1. elemental silicon, fluorine–platinum defect pair (Fᵢ–Pt_Si), charge 0, spin 1/2, about Cs symmetry, nucleus: Si with 4 Si at 2.36 Å, 5.93 Å from the atom with the most spin, mean of 2 alike: HSE06 (remark: sensitive to the k-mesh; the isotropic part lacks core polarization) A_iso(²⁹Si) -29.6 MHz, ²⁹Si anisotropic hyperfine parameter b (with A∥ = a + 2b) -4.21 MHz
2. α-quartz silicon dioxide (#154), hydrogen–gallium defect pair (Hᵢ–Ga_Si), charge +1, spin 1/2, about C1 symmetry, nucleus: Si with 4 O at 1.60 to 1.64 Å, 3.86 Å from the atom with the most spin: PBEsol on HSE06 geometries (remark: HSE06, which gave the structure, may spread the hole too far; the isotropic part lacks core polarization) A_iso(²⁹Si) 5.38 MHz, ²⁹Si anisotropic hyperfine parameter b (with A∥ = a + 2b) -0.37 MHz
3. 4H-carborundum, hydrogen–magnesium defect pair (Hᵢ–Mg_Si), 4H polytype, charge 0, spin 1/2, on the quasi-cubic site of Si, about C1 symmetry, nucleus: Si with 4 C at 1.85 to 1.89 Å, 1.85 Å from the atom with the most spin, the higher in isotropic coupling's size of 2 such: PBEsol on HSE06 geometries (remark: the isotropic part lacks core polarization) A_iso(²⁹Si) 16.5 MHz, ²⁹Si anisotropic hyperfine parameter b (with A∥ = a + 2b) -1.40 MHz
4. beta-trisilicon tetranitride, iron interstitial defect (Feᵢ), charge +2, spin 2, about Ci symmetry, nucleus: Si with 4 N at 1.70 to 1.77 Å, 2.83 Å from the atom with the most spin, mean of 2 alike, the higher in isotropic coupling's size of 2 such: HSE06 (remark: the isotropic part lacks core polarization) A_iso(²⁹Si) -0.23 MHz, ²⁹Si anisotropic hyperfine parameter b (with A∥ = a + 2b) -0.63 MHz